Relaxed structures from a DFT study of these cases:
- TaCl5 adsorbed on a full inhibitor layer of butanethiol (bound by BuSH → C4H9S* + ½ H2; 6.1 per nm²) on bare W(110)
- the reaction TaCl5 → TaCl4* + Cl* at a full inhibitor layer of butanethiol (bound by BuSH → C4H9S* + ½ H2; 6.1 per nm²) on bare W(110)
- the reaction [C4H9S]* + TaCl5 → Cl* + [C4H9S]TaCl4 at a full inhibitor layer of butanethiol (bound by BuSH → C4H9S* + ½ H2; 6.1 per nm²) on bare W(110)
- TaCl5 adsorbed on a full inhibitor layer of butanethiol (bound by BuSH → C4H9S* + ½ H2; 6.1 per nm²), less one molecule per cell, on bare W(110)
- the reaction [C4H9S]* + TaCl5 → Cl* + [C4H9S]TaCl4 at a full inhibitor layer of butanethiol (bound by BuSH → C4H9S* + ½ H2; 6.1 per nm²), less one molecule per cell, on bare W(110)
- the reaction TaCl5 → TaCl4* + Cl* at a full inhibitor layer of butanethiol (bound by BuSH → C4H9S* + ½ H2; 6.1 per nm²), less one molecule per cell, on bare W(110)

They can include metastable forms and reference structures, such as a clean host or a free molecule. Learned potentials proposed many of the starting structures, and made any amorphous part.

A slab (C36Cl5H81S9TaW84), relaxed in r2SCAN+rVV10 with the first 42 atoms held:
216
Lattice="12.9382 0 0 -5.9863 11.47 0 0 0 32.5" pbc="T T F"
W 3.862 0.273 6
W 11.586 0.819 6
W 6.373 1.365 6
W 1.159 1.912 6
W 8.883 2.458 6
W 3.669 3.004 6
W -1.545 3.55 6
W 6.179 4.096 6
W 0.965 4.643 6
W 8.69 5.189 6
W 3.476 5.735 6
W -1.738 6.281 6
W 5.986 6.827 6
W 0.772 7.374 6
W 8.497 7.92 6
W 3.283 8.466 6
W -1.931 9.012 6
W 5.793 9.558 6
W 0.579 10.104 6
W -4.635 10.651 6
W 3.09 11.197 6
W 0 0 8.235
W 7.724 0.546 8.235
W 2.51 1.092 8.235
W 10.235 1.639 8.235
W 5.021 2.185 8.235
W -0.193 2.731 8.235
W 7.531 3.277 8.235
W 2.317 3.823 8.235
W 10.042 4.37 8.235
W 4.828 4.916 8.235
W -0.386 5.462 8.235
W 7.338 6.008 8.235
W 2.124 6.554 8.235
W -3.09 7.101 8.235
W 4.635 7.647 8.235
W -0.579 8.193 8.235
W 7.145 8.739 8.235
W 1.931 9.285 8.235
W -3.283 9.832 8.235
W 4.441 10.378 8.235
W -0.772 10.924 8.235
W 3.857 0.275 10.448
W 8.878 2.467 10.449
W 3.683 2.997 10.443
W -4.624 10.651 10.444
W 11.587 0.819 10.483
W 6.383 1.353 10.452
W 1.163 1.913 10.495
W -1.544 3.556 10.501
W 6.17 4.102 10.457
W 0.97 4.638 10.493
W 8.692 5.186 10.457
W 3.471 5.739 10.506
W -1.75 6.287 10.453
W 5.988 6.83 10.477
W 0.752 7.361 10.484
W 8.489 7.92 10.454
W 3.275 8.448 10.472
W -1.924 9.01 10.451
W 5.791 9.562 10.496
W 0.577 10.097 10.465
W 3.103 11.205 10.492
W 7.712 0.55 12.617
W 2.517 1.097 12.619
W 5.019 2.165 12.635
W -0.205 2.709 12.617
W 7.523 3.266 12.628
W 10.037 4.368 12.628
W 4.852 4.898 12.623
W -3.098 7.097 12.624
W -0.593 8.203 12.636
W 7.161 8.745 12.61
W -3.277 9.82 12.628
W 4.391 10.289 12.634
W -0.79 10.925 12.641
W 2.351 3.78 12.745
W 7.338 5.995 12.657
W 2.116 6.605 12.677
W 1.888 9.288 12.666
W 10.198 1.638 12.771
W -0.431 5.48 12.78
W 4.637 7.611 12.808
W -5.963 11.435 12.759
S 11.245 0.232 14.436
S 9.057 3.063 14.517
S 4.239 3.432 14.545
S 0.667 4.109 14.451
S -1.565 6.885 14.522
S 6.577 7.366 14.526
S 0.792 10.629 14.48
S -4.152 11.09 14.505
S 3.324 6.799 14.757
H 3.685 0.57 15.71
H 6.873 1.229 15.72
H 2.465 8.882 15.709
H 6.227 3.992 15.764
H 9.092 5.096 15.807
H 8.441 8.151 15.828
H -1.422 8.914 15.808
C 7.258 0.229 15.944
H 8.351 0.263 15.941
H 10.632 4.224 15.947
C 2.62 0.508 15.952
H 2.21 1.522 15.956
C 5.17 4.137 16.006
C 9.544 4.117 15.993
H 4.949 5.207 16.012
C -1.037 7.908 16.002
H 0.056 7.945 15.97
C 3.194 8.137 16.034
C 7.363 8.163 16.016
H 4.179 8.614 16.041
H 7.025 9.203 16.013
C 11.647 0.811 16.156
H -0.205 0.908 16.151
H 11.21 1.81 16.202
C 1.031 4.673 16.192
H 2.117 4.777 16.207
H 0.592 5.67 16.236
H 0.944 2.777 17.212
H 7.332 6.392 17.229
H -2.666 7.272 17.248
H -3.203 10.223 17.178
H 5.607 10.396 17.196
H -0.385 11.111 17.175
C 0.711 11.126 17.23
C -3.641 11.227 17.238
H 4.087 11.266 17.22
H 5.065 2.412 17.286
H 3.644 3.432 17.344
H 7.976 3.371 17.252
C 4.74 3.459 17.29
C 9.066 3.48 17.283
H -0.561 3.677 17.256
C 0.528 3.786 17.309
C -1.571 7.317 17.293
H 5.867 7.346 17.317
C 6.961 7.424 17.275
H 1.02 10.079 17.33
C 5.173 11.397 17.282
H 9.462 2.46 17.365
H -1.233 6.28 17.396
H 1.801 7.267 17.434
C 2.866 7.524 17.387
H -4.721 11.075 17.359
H 3.404 6.574 17.496
H 3.972 0.621 18.352
H 6.804 1.479 18.372
H 9.049 5.291 18.45
H -1.488 9.153 18.412
C 7.146 0.441 18.46
C 2.891 0.492 18.457
H 8.242 0.494 18.47
H 2.474 1.506 18.484
C 5.278 4.175 18.527
H 6.369 4.242 18.464
C 9.472 4.282 18.517
H 10.56 4.419 18.516
H 4.921 5.211 18.518
C -1.135 8.121 18.516
C 7.464 8.103 18.545
H -0.041 8.186 18.53
H 8.557 8.182 18.511
H 4.306 8.635 18.521
H 2.737 9.396 18.454
C 11.536 0.552 18.627
C 3.231 8.425 18.56
H 7.097 9.136 18.57
H -0.313 0.664 18.676
H 11.136 1.572 18.665
C 0.927 4.38 18.662
H 2.016 4.505 18.687
H 0.513 5.393 18.742
H 0.9 2.537 19.82
C 4.868 3.499 19.827
C 9.042 3.621 19.821
H 7.408 6.347 19.821
C 7.029 7.373 19.808
C -1.63 7.53 19.83
H -2.973 10.243 19.791
H 3.973 11.122 19.82
C -3.407 11.245 19.76
C 5.06 11.236 19.836
H -0.429 11.254 19.794
C 0.662 11.308 19.766
H 5.243 2.473 19.883
H 9.491 2.63 19.928
H -0.612 3.441 19.879
H 3.78 3.449 19.923
C 0.477 3.544 19.853
H 7.957 3.493 19.864
H 5.938 7.318 19.869
H -2.721 7.462 19.852
C 2.875 7.805 19.904
H 5.497 10.235 19.866
H 1.039 10.29 19.902
H -4.484 11.148 19.923
H -1.237 6.52 19.98
H 3.366 6.835 20.03
H 1.798 7.638 19.991
H 2.999 0.345 20.596
H 6.966 0.427 20.629
H 5.248 4.035 20.698
H 9.341 4.217 20.686
H 7.389 7.877 20.705
H -1.323 8.14 20.682
H 3.181 8.442 20.736
H 11.321 0.269 20.764
H 0.79 3.996 20.795
Cl -4.146 9.39 22.646
Cl 0.544 0.848 22.683
Cl 3.471 2.12 22.784
Cl -1.224 10.662 22.827
Ta 2.632 0.01 23.296
Cl -3.448 11.441 25.528

A slab (C36Cl5H81S9TaW84), relaxed in r2SCAN+rVV10 with the first 42 atoms held:
216
Lattice="12.9382 0 0 -5.9863 11.47 0 0 0 32.5" pbc="T T F"
W 3.862 0.273 6
W 11.586 0.819 6
W 6.373 1.365 6
W 1.159 1.912 6
W 8.883 2.458 6
W 3.669 3.004 6
W -1.545 3.55 6
W 6.179 4.096 6
W 0.965 4.643 6
W 8.69 5.189 6
W 3.476 5.735 6
W -1.738 6.281 6
W 5.986 6.827 6
W 0.772 7.374 6
W 8.497 7.92 6
W 3.283 8.466 6
W -1.931 9.012 6
W 5.793 9.558 6
W 0.579 10.104 6
W -4.635 10.651 6
W 3.09 11.197 6
W 0 0 8.235
W 7.724 0.546 8.235
W 2.51 1.092 8.235
W 10.235 1.639 8.235
W 5.021 2.185 8.235
W -0.193 2.731 8.235
W 7.531 3.277 8.235
W 2.317 3.823 8.235
W 10.042 4.37 8.235
W 4.828 4.916 8.235
W -0.386 5.462 8.235
W 7.338 6.008 8.235
W 2.124 6.554 8.235
W -3.09 7.101 8.235
W 4.635 7.647 8.235
W -0.579 8.193 8.235
W 7.145 8.739 8.235
W 1.931 9.285 8.235
W -3.283 9.832 8.235
W 4.441 10.378 8.235
W -0.772 10.924 8.235
W 3.857 0.275 10.448
W 8.878 2.466 10.448
W 3.684 2.997 10.444
W -4.624 10.651 10.445
W 11.588 0.819 10.483
W 6.383 1.353 10.452
W 1.163 1.913 10.497
W -1.544 3.557 10.501
W 6.17 4.103 10.457
W 0.97 4.638 10.492
W 8.691 5.185 10.457
W 3.47 5.739 10.507
W -1.75 6.288 10.452
W 5.988 6.831 10.478
W 0.753 7.361 10.484
W 8.488 7.919 10.453
W 3.276 8.449 10.472
W -1.924 9.01 10.45
W 5.791 9.562 10.497
W 0.578 10.098 10.465
W 3.104 11.205 10.492
W 7.712 0.55 12.618
W 2.519 1.097 12.62
W 5.02 2.164 12.634
W -0.204 2.709 12.619
W 7.522 3.267 12.627
W 10.036 4.367 12.626
W 4.852 4.898 12.623
W -3.099 7.096 12.622
W -0.593 8.203 12.633
W 7.161 8.744 12.612
W -3.276 9.82 12.627
W 4.391 10.292 12.635
W -0.789 10.925 12.642
W 2.353 3.78 12.749
W 7.338 5.995 12.659
W 2.116 6.605 12.678
W 1.888 9.289 12.667
W 10.196 1.639 12.769
W -0.431 5.479 12.78
W 4.638 7.614 12.807
W -5.96 11.434 12.762
S 11.25 0.243 14.435
S 9.054 3.062 14.516
S 4.234 3.433 14.541
S 0.67 4.115 14.454
S -1.564 6.888 14.514
S 6.581 7.366 14.529
S 0.795 10.628 14.48
S -4.148 11.091 14.506
S 3.326 6.811 14.758
H 3.679 0.565 15.73
H 6.92 1.221 15.733
H 2.456 8.887 15.717
H 6.201 4.009 15.783
H 9.112 5.101 15.798
H 8.454 8.125 15.833
H -1.414 8.903 15.824
C 7.269 0.208 15.957
H 8.362 0.205 15.97
C 2.611 0.507 15.962
H 2.204 1.523 15.958
C 5.14 4.13 16.021
C 9.54 4.113 15.993
H 10.631 4.197 15.961
H 4.899 5.195 16.042
C -1.033 7.893 16.004
H 0.06 7.925 15.975
C 7.377 8.147 16.023
C 3.202 8.154 16.031
H 4.18 8.645 16.021
H 7.05 9.19 16.028
C 11.639 0.855 16.148
H -0.218 1.004 16.131
H 11.154 1.83 16.191
C 1.045 4.69 16.189
H 2.131 4.795 16.199
H 0.605 5.687 16.23
H 0.974 2.804 17.228
H 7.941 3.429 17.248
H 7.314 6.363 17.216
H -2.67 7.256 17.235
H -3.226 10.229 17.201
H 5.707 10.451 17.209
C 0.685 11.118 17.233
C -3.67 11.232 17.248
H -0.41 11.154 17.171
H 4.141 11.239 17.232
H 5.066 2.384 17.277
H 3.622 3.372 17.338
C 4.717 3.424 17.293
C 9.035 3.493 17.281
H -0.54 3.69 17.26
C 0.548 3.809 17.313
H -1.259 6.23 17.348
C -1.574 7.278 17.279
H 5.876 7.355 17.338
C 6.971 7.404 17.281
H 0.946 10.057 17.326
H -4.751 11.076 17.346
C 5.218 11.428 17.285
H 9.388 2.458 17.362
H 1.849 7.251 17.448
C 2.904 7.544 17.392
H 3.475 6.613 17.506
H 3.916 0.621 18.406
H 6.856 1.452 18.398
H 9.092 5.305 18.444
H 2.713 9.418 18.444
C 7.148 0.399 18.475
H 8.245 0.399 18.492
C 2.83 0.504 18.477
H 2.425 1.523 18.475
C 5.231 4.133 18.544
H 6.321 4.228 18.487
C 9.473 4.279 18.514
H 10.566 4.372 18.509
C -1.119 8.025 18.529
H -0.023 8.073 18.537
H 8.608 8.101 18.496
H 4.31 8.714 18.511
H -1.458 9.067 18.477
C 11.557 0.62 18.618
H -0.301 0.801 18.649
H 4.849 5.161 18.551
C 7.514 8.052 18.551
C 3.244 8.466 18.557
H 7.176 9.094 18.598
H 11.092 1.612 18.652
C 0.937 4.425 18.659
H 2.026 4.548 18.693
H 0.524 5.438 18.718
C 4.837 3.427 19.835
C 9.022 3.643 19.822
H 7.409 6.269 19.786
C 7.086 7.314 19.812
C -1.615 7.378 19.815
H -3.107 10.27 19.824
C -3.527 11.28 19.777
H -0.465 11.275 19.792
C 0.628 11.27 19.769
C 5.149 11.286 19.839
H 5.238 2.411 19.872
H 0.908 2.61 19.859
H 9.431 2.635 19.933
H 3.75 3.351 19.927
H -0.617 3.495 19.862
C 0.47 3.611 19.859
H 7.933 3.558 19.87
H -1.273 6.342 19.895
H 5.997 7.317 19.914
H -2.707 7.363 19.861
C 2.915 7.845 19.907
H 0.948 10.231 19.885
H 5.634 10.307 19.861
H 4.068 11.119 19.851
H -4.611 11.186 19.879
H 3.445 6.898 20.04
H 1.846 7.635 19.997
H 2.826 0.365 20.644
H 6.963 0.355 20.642
H 5.207 3.963 20.711
H 9.346 4.233 20.682
H 7.507 7.77 20.709
H -1.262 7.915 20.697
H 3.196 8.502 20.733
H 11.405 0.334 20.761
H 0.754 4.094 20.796
Cl 7.468 10.045 22.523
Cl -1.344 10.082 22.569
Cl -3.398 7.613 23.029
Ta -3.416 9.902 23.547
Cl 2.545 0.758 23.784
Cl -3.436 9.532 25.771

A slab (C36Cl5H81S9TaW84, net moment 0.4 μB), relaxed in r2SCAN+rVV10 with the first 42 atoms held:
216
Lattice="12.9382 0 0 -5.9863 11.47 0 0 0 32.5" pbc="T T F"
W 3.862 0.273 6
W 11.586 0.819 6
W 6.373 1.365 6
W 1.159 1.912 6
W 8.883 2.458 6
W 3.669 3.004 6
W -1.545 3.55 6
W 6.179 4.096 6
W 0.965 4.643 6
W 8.69 5.189 6
W 3.476 5.735 6
W -1.738 6.281 6
W 5.986 6.827 6
W 0.772 7.374 6
W 8.497 7.92 6
W 3.283 8.466 6
W -1.931 9.012 6
W 5.793 9.558 6
W 0.579 10.104 6
W -4.635 10.651 6
W 3.09 11.197 6
W 0 0 8.235
W 7.724 0.546 8.235
W 2.51 1.092 8.235
W 10.235 1.639 8.235
W 5.021 2.185 8.235
W -0.193 2.731 8.235
W 7.531 3.277 8.235
W 2.317 3.823 8.235
W 10.042 4.37 8.235
W 4.828 4.916 8.235
W -0.386 5.462 8.235
W 7.338 6.008 8.235
W 2.124 6.554 8.235
W -3.09 7.101 8.235
W 4.635 7.647 8.235
W -0.579 8.193 8.235
W 7.145 8.739 8.235
W 1.931 9.285 8.235
W -3.283 9.832 8.235
W 4.441 10.378 8.235
W -0.772 10.924 8.235
W 3.857 0.275 10.447
W 8.878 2.467 10.449
W 3.684 2.997 10.443
W -4.624 10.651 10.444
W 11.587 0.819 10.483
W 6.383 1.353 10.452
W 1.163 1.913 10.496
W -1.544 3.557 10.501
W 6.17 4.102 10.457
W 0.97 4.638 10.493
W 8.691 5.186 10.457
W 3.471 5.739 10.506
W -1.75 6.288 10.453
W 5.988 6.831 10.477
W 0.752 7.361 10.484
W 8.489 7.919 10.453
W 3.275 8.448 10.473
W -1.924 9.01 10.451
W 5.791 9.562 10.496
W 0.578 10.098 10.465
W 3.104 11.205 10.492
W 7.712 0.551 12.617
W 2.518 1.097 12.618
W 5.02 2.165 12.635
W -0.204 2.71 12.618
W 7.523 3.266 12.628
W 10.037 4.369 12.627
W 4.852 4.898 12.622
W -3.098 7.097 12.624
W -0.593 8.203 12.636
W 7.161 8.745 12.61
W -3.277 9.82 12.627
W 4.392 10.29 12.635
W -0.789 10.925 12.641
W 2.352 3.78 12.746
W 7.338 5.995 12.657
W 2.116 6.605 12.677
W 1.888 9.288 12.666
W 10.198 1.639 12.772
W -0.431 5.48 12.781
W 4.637 7.612 12.809
W -5.962 11.435 12.76
S 11.247 0.235 14.435
S 9.058 3.066 14.517
S 4.239 3.433 14.544
S 0.669 4.112 14.453
S -1.566 6.886 14.522
S 6.578 7.367 14.526
S 0.793 10.631 14.479
S -4.15 11.09 14.504
S 3.324 6.801 14.757
H 3.684 0.571 15.71
H 6.875 1.229 15.722
H 2.466 8.884 15.711
H 6.225 3.994 15.764
H 9.093 5.095 15.81
H 8.442 8.15 15.829
H -1.422 8.912 15.81
C 7.259 0.228 15.946
H 8.352 0.261 15.944
C 2.619 0.508 15.952
H 2.209 1.522 15.957
C 5.168 4.138 16.007
C 9.545 4.115 15.995
H 10.632 4.222 15.95
H 4.946 5.207 16.013
C -1.037 7.906 16.004
H 0.056 7.943 15.971
C 3.196 8.139 16.035
C 7.364 8.162 16.017
H 4.181 8.616 16.042
H 7.026 9.202 16.015
C 11.649 0.815 16.157
H -0.203 0.912 16.151
H 11.211 1.813 16.202
C 1.033 4.675 16.194
H 2.119 4.778 16.208
H 0.594 5.672 16.238
H 0.948 2.779 17.216
H 7.332 6.391 17.229
H -2.667 7.27 17.248
H -3.203 10.222 17.175
H 5.611 10.399 17.197
H -0.386 11.112 17.175
C 0.71 11.125 17.231
C -3.642 11.225 17.237
H 4.09 11.269 17.222
H 5.065 2.412 17.285
H 3.643 3.43 17.344
H 7.976 3.37 17.253
C 4.739 3.458 17.29
C 9.066 3.477 17.284
H -0.558 3.679 17.259
C 0.531 3.787 17.311
C -1.571 7.315 17.293
H 5.867 7.344 17.317
C 6.961 7.423 17.276
H 1.018 10.078 17.331
C 5.176 11.4 17.283
H 9.46 2.457 17.366
H -1.234 6.276 17.396
H 1.804 7.268 17.435
C 2.868 7.526 17.388
H -4.721 11.073 17.358
H 3.407 6.576 17.498
H 3.972 0.62 18.35
H 6.805 1.477 18.374
H -1.487 9.15 18.414
C 7.146 0.439 18.462
C 2.89 0.49 18.456
H 8.241 0.49 18.472
H 2.473 1.503 18.484
C 5.277 4.173 18.527
H 6.368 4.241 18.464
C 9.472 4.278 18.519
H 10.56 4.414 18.519
H 4.919 5.21 18.519
H 9.05 5.288 18.452
C -1.135 8.117 18.517
C 7.464 8.101 18.546
H -0.04 8.181 18.532
H 8.557 8.179 18.513
H 4.307 8.638 18.522
H 2.738 9.398 18.454
C 11.54 0.555 18.628
C 3.233 8.427 18.561
H 7.097 9.134 18.571
H -0.309 0.667 18.676
H 11.14 1.574 18.666
C 0.929 4.383 18.664
H 2.018 4.509 18.689
H 0.515 5.395 18.743
H 0.905 2.541 19.824
C 4.868 3.496 19.827
C 9.041 3.617 19.822
H 7.407 6.344 19.822
C 7.028 7.37 19.808
C -1.631 7.526 19.831
H -2.973 10.24 19.789
H 3.978 11.124 19.822
C -3.407 11.241 19.758
C 5.065 11.239 19.836
H -0.431 11.253 19.795
C 0.66 11.305 19.767
H 5.243 2.471 19.883
H 9.489 2.626 19.929
H -0.608 3.443 19.882
H 3.78 3.446 19.924
C 0.48 3.547 19.855
H 7.956 3.49 19.865
H 5.937 7.315 19.869
H -2.722 7.46 19.853
C 2.877 7.808 19.906
H 5.502 10.238 19.866
H 1.035 10.287 19.903
H -4.483 11.143 19.922
H -1.239 6.516 19.981
H 3.368 6.838 20.032
H 1.8 7.64 19.992
H 2.999 0.341 20.594
H 6.964 0.423 20.63
H 5.248 4.033 20.698
H 9.34 4.212 20.687
H 7.388 7.874 20.706
H -1.325 8.135 20.683
H 3.182 8.446 20.737
H 11.327 0.271 20.764
H 0.794 3.999 20.798
Cl -4.157 9.383 22.637
Cl 0.547 0.846 22.673
Cl 3.478 2.105 22.776
Cl -1.23 10.644 22.813
Ta -3.356 11.469 23.304
Cl -3.449 11.428 25.535

A slab (C36Cl5H81S9TaW84), relaxed in r2SCAN+rVV10 with the first 42 atoms held:
216
Lattice="12.9382 0 0 -5.9863 11.47 0 0 0 32.5" pbc="T T F"
W 3.862 0.273 6
W 11.586 0.819 6
W 6.373 1.365 6
W 1.159 1.912 6
W 8.883 2.458 6
W 3.669 3.004 6
W -1.545 3.55 6
W 6.179 4.096 6
W 0.965 4.643 6
W 8.69 5.189 6
W 3.476 5.735 6
W -1.738 6.281 6
W 5.986 6.827 6
W 0.772 7.374 6
W 8.497 7.92 6
W 3.283 8.466 6
W -1.931 9.012 6
W 5.793 9.558 6
W 0.579 10.104 6
W -4.635 10.651 6
W 3.09 11.197 6
W 0 0 8.235
W 7.724 0.546 8.235
W 2.51 1.092 8.235
W 10.235 1.639 8.235
W 5.021 2.185 8.235
W -0.193 2.731 8.235
W 7.531 3.277 8.235
W 2.317 3.823 8.235
W 10.042 4.37 8.235
W 4.828 4.916 8.235
W -0.386 5.462 8.235
W 7.338 6.008 8.235
W 2.124 6.554 8.235
W -3.09 7.101 8.235
W 4.635 7.647 8.235
W -0.579 8.193 8.235
W 7.145 8.739 8.235
W 1.931 9.285 8.235
W -3.283 9.832 8.235
W 4.441 10.378 8.235
W -0.772 10.924 8.235
W 3.863 0.267 10.445
W 3.7 2.997 10.439
W -1.526 3.53 10.441
W 6.174 4.117 10.445
W 8.68 5.203 10.448
W -1.757 6.298 10.448
W 11.575 0.819 10.514
W 6.387 1.351 10.464
W 1.144 1.894 10.484
W 8.863 2.448 10.452
W 0.974 4.648 10.467
W 3.479 5.728 10.516
W 5.979 6.823 10.487
W 0.779 7.361 10.467
W 8.487 7.906 10.478
W 3.28 8.45 10.499
W -1.943 9 10.466
W 5.782 9.585 10.474
W 0.583 10.111 10.466
W -4.638 10.643 10.464
W 3.079 11.196 10.521
W 7.521 3.3 12.542
W 10.077 4.4 12.537
W 2.536 1.095 12.607
W 4.997 2.17 12.609
W 2.303 3.713 12.591
W -0.418 5.464 12.596
W 4.661 7.653 12.642
W -0.612 8.213 12.625
W 7.173 8.779 12.611
W -3.276 9.803 12.64
W -0.751 10.909 12.644
W 10.205 1.673 12.71
W -0.196 2.805 12.729
W 1.925 9.276 12.664
W 6.948 11.439 12.739
W 7.703 0.519 12.816
W 4.825 4.88 12.785
W 7.323 6.009 12.77
W 2.145 6.442 12.777
W -3.051 7.104 12.776
W 4.4 10.287 12.783
S 0.922 4.538 14.388
S 9.015 5.306 14.438
S 11.814 1.487 14.474
Cl 8.357 2.222 14.498
S 3.898 6.357 14.532
S -4.23 11.191 14.484
S 6.748 7.632 14.63
S 4.439 3.282 14.68
S -1.457 7.314 14.702
Cl 1.492 8.178 14.844
S 0.271 11.11 14.838
Ta 2.524 10.285 15.208
Cl 4.906 10.116 15.304
H 2.948 1.446 15.744
H -4.046 7.861 15.682
H 7.914 9.308 15.841
C 2.041 0.875 15.933
H 4.664 0.986 15.95
H 1.205 1.574 15.875
H 6.561 3.255 15.907
H 5.818 4.837 15.899
C 5.616 3.777 16.039
C 7.903 8.224 15.951
H -0.785 9.216 16.031
H 10.335 2.292 16.128
H -2.314 5 16.105
C 11.41 2.155 16.167
H -1.034 3.119 16.181
H 2.434 4.51 16.181
C 1.403 4.861 16.188
C 9.587 5.322 16.216
H 1.392 5.948 16.217
H 4.383 8.009 16.2
C -1.46 8.39 16.24
C 5.642 0.636 16.26
H 6.328 1.473 16.309
C 4.368 6.932 16.316
H 5.394 6.586 16.35
H -2.464 8.794 16.383
H 9.587 6.363 16.522
Cl 8.727 0.631 16.823
H 8.784 3.432 16.938
H 11.441 0.221 17.052
H -3.116 10.798 17.144
C 2.085 0.085 17.223
C 8.835 4.486 17.227
H 0.034 7.222 17.242
C 11.799 1.221 17.291
H 0.6 3.184 17.276
C 0.616 4.272 17.34
H -0.419 4.627 17.315
H 7.81 4.84 17.311
C 7.43 7.832 17.336
H -4.841 11.006 17.347
H -0.058 1.155 17.371
C 4.957 3.478 17.372
H 3.928 3.841 17.354
H 7.218 6.758 17.381
C -0.986 7.57 17.436
H 4.865 2.404 17.492
H -1.602 6.674 17.543
H 2.592 6.87 17.512
H 6.483 8.339 17.54
Cl 2.293 9.258 17.473
H 0.421 10.549 17.497
C 3.627 6.554 17.572
C -0.33 11.33 17.572
H 3.648 5.487 17.747
H -1.283 10.823 17.713
H 3.215 1.582 18.268
H -3.575 7.641 18.256
C 2.335 0.961 18.448
H 10.585 4.252 18.431
H 5.964 5.09 18.368
C 8.428 8.177 18.435
H -4.259 9.237 18.383
H 10.169 1.842 18.533
H 4.494 8.298 18.508
H 6.788 1.392 18.555
C 11.226 1.609 18.648
H 1.502 1.659 18.573
H 6.659 3.515 18.648
C 5.711 4.044 18.565
C 9.565 4.623 18.569
H 2.269 4.302 18.705
C 1.242 4.671 18.68
H 1.307 5.759 18.729
C 5.998 0.685 18.818
H 9.665 5.685 18.81
C 4.264 7.265 18.782
C -0.992 8.346 18.755
H -1.896 8.959 18.816
H -0.148 9.031 18.758
H -1.226 2.51 19.024
H 5.215 6.79 19.035
H 5.135 1.272 19.132
H 4.823 11.068 19.31
H 8.655 2.883 19.523
C 11.378 0.47 19.647
C 2.523 0.163 19.731
H 1.363 10.726 19.728
H -2.603 10.963 19.656
H 12.425 0.172 19.751
C 8.928 3.914 19.758
H 4.015 4.491 19.843
H 2.437 7.836 19.791
C 7.906 7.848 19.827
C 4.963 3.955 19.888
C 0.514 4.158 19.914
H -0.536 4.458 19.918
H 7.644 6.79 19.91
H 0.557 3.069 19.989
H -1.741 6.748 20.033
H 0.018 6.884 20.002
C 3.357 7.288 20.007
C -0.91 7.458 19.988
H -4.34 11.02 19.954
C 0.486 11.318 20
H 8.027 4.428 20.094
H 7.008 8.428 20.055
H 4.747 2.922 20.163
H 3.083 6.284 20.337
H -0.29 10.634 20.352
H 2.692 0.823 20.585
H 11.011 0.75 20.636
H 9.624 3.887 20.6
H 8.653 8.067 20.593
H 5.546 4.397 20.7
H 6.744 0.494 20.839
H 0.974 4.566 20.817
H 3.852 7.785 20.844
H -0.935 8.057 20.901
